{"formula": "orthorhombic ZrTiTa2Mo6", "sg": "Amm2", "xc": "LDA", "remark": "doubtful: it includes the strain energy of another functional's geometry", "mixing enthalpy with respect to Fmm2 TiTaMo3 and Fmm2 ZrTaMo3 [meV atom⁻¹]": 4.314}